Q: What does B3LYP give for P4Sn3 [P-43m, cubic]?
A: The volume is 26.8 Å³ per atom.